DFT results

## Ca2HfZrO6 in P2_1/c
DFT-r2SCAN results
modulus of rigidity (G): 97.2 GPa
Young's modulus: 244 GPa
negative ratio of transverse to axial strain: 0.26
D_calc: 5.79 g/cc
K: 166 GPa
universal anisotropic index: 0.06

## Sm2O2(CN2) in P-3m1
DFT-r2SCAN results
modulus of rigidity (G): 25.1 GPa
Young's modulus: 70.4 GPa
negative ratio of transverse to axial strain: 0.40
D_calc: 5.90 g/cc
K: 123 GPa
universal anisotropic index: 6.0